Simulation summary

[ωB97M-V//r2SCAN+rVV10] H₂S adsorbed on α-cristobalite SiO₂(101) with 4.9 F per nm², undissociated, 0.61 molecules/nm² (remark: not checked against measurements): adsorption energy, defined as E(adsorbate/surface) − E(surface) − E(free adsorbate) = -0.25 eV